Mg3AsP (P-3m1), 2 + 2 superlattice by MACE-MPA-0 (machine-learned potential) => bulk modulus B0 59 GPa